DFT results

r2SCAN meta-GGA predicts that RbFeN2 (Fd-3m) has a bulk modulus of 125 GPa.